Crystal & System & Theory & Remark & ΔH_298 with respect to the isolated reactants [kJ mol⁻¹] \\
\hline
reactant complex of the gas-phase reaction Si(CH3)3(N(CH3)2) + cyclo[OSiH2OSiH2] → Si(CH3)3(OSiH2OSiH2N(CH3)2) & singlet; second reactant: a molecular model of a siloxane ring of two Si; surface modeled: silica & PBE0-D3(BJ)//ωB97X-D3(BJ) & not checked against measurements & -54.3 \\
reactant complex of the gas-phase abstraction Ir(MeCp)(chd) + NH2 → Ir(cyclo[CH2CHCHCHCHCH])(MeCp) + NH3 & doublet; chd: 1,3-cyclohexadiene & r²SCAN-D4//ωB97X-D3(BJ) & not checked against measurements & -92.8 \\